DFT results

| crystal | space group | theory | remark | enthalpy of formation [eV per atom] |
|---|---|---|---|---|
| magnesium lanthanum bismuth oxide (Mg<sub>2</sub>LaBiO<sub>6</sub>) | No. 148 | r2SCAN+rVV10 | - | -2.4 |
| Zr4Co4ZnAg | C2/m | hybrid DFT (HSE06) | - | 0.0 |
| HfSn2Se4Te2 | C2/m | DFT (LDA) | doubtful: it includes the strain energy of another functional's geometry | -0.5 |
| thallium lithium zinc oxide (TlLiZn<sub>3</sub>O<sub>4</sub>) | No. 8 | DFT (LDA) | doubtful: it includes the strain energy of another functional's geometry | -1.6 |
| Cd<sub>2</sub>Ba<sub>2</sub>P<sub>2</sub>O | No. 139 | hybrid DFT (HSE06) | - | -1.0 |
| Ti6NbMo2Ni3 | Cmmm | DFT (PBEsol) | doubtful: it relaxed to a cell whose proportions differ from the given one's by over 8% | -0.2 |
| molybdenum tantalum carbide (Mo<sub>2</sub>Ta<sub>2</sub>C<sub>3</sub>) | No. 12 | optB86b-vdW | doubtful: it includes the strain energy of another functional's geometry | -0.4 |
| magnesium gold gallium selenide (Mg<sub>2</sub>AuGaSe<sub>4</sub>) | No. 121 | r2SCAN+D3(BJ) | - | -0.9 |
| barium platinum hydride (Ba<sub>2</sub>PtH<sub>4</sub>) | No. 139 | BEEF-vdW | - | -0.6 |
| Ca2GeO4 | Ama2 | DFT (PBEsol) | - | -2.6 |
| magnesium mercury zinc selenide (MgHg<sub>2</sub>Zn<sub>2</sub>Se<sub>5</sub>) | No. 119 | DFT (LDA) | - | -0.6 |
| Cs4OCl2 | I4/mmm | WC | doubtful: it includes the strain energy of another functional's geometry | -1.6 |